cobalt(II) bromide, sheet, bilayer, 180° twist, Br above subsurface Br / LDA+U / highest spin magnetic moment among all atomic sites: 2.567 μ_B
Cr2Se2Te, sheet, parallel bilayer, Te over a deeper Se site of the adjacent layer / LDA+U / highest spin magnetic moment among all atomic sites: 3.272 μ_B